Calculated properties

| Crystal | Space group | Case | Functional | Remark | Result |
|---|---|---|---|---|---|
| monoclinic hafnium(IV) oxide | P2_1/c | Ru interstitial defect (Ru_i), charge +2, spin 1, about Ci symmetry, nucleus: O with 4 Hf at 2.18 to 2.29 Å, 2.64 Å from the atom with the most spin, mean of 2 alike | r²SCAN on HSE06 geometries | the ground state is unsure; the sign means little, as η is near 1 | oxygen-17 quadrupole coupling constant (QCC) 1.31 MHz |
| alpha-quartz silicon(IV) oxide | P3_221 | complex formed by Si-site C and Si-site C (CSi–CSi), charge +1, spin 1/2, about C1 symmetry, nucleus: O with 1 Si at 1.66 Å, with the most spin | r²SCAN on HSE06 geometries | - | oxygen-17 quadrupole coupling constant (QCC) -15.6 MHz; spin density integrated over the atom's Voronoi cell 0.915 electrons |